We ran HSE06 hybrid DFT on Ca(VO)2(PO4)2 (space group Fdd2) and found that its calculated least direct gap is 3.41 eV, its density is 3.62 g/cm³ and its energy above competing phases is -8 meV/atom.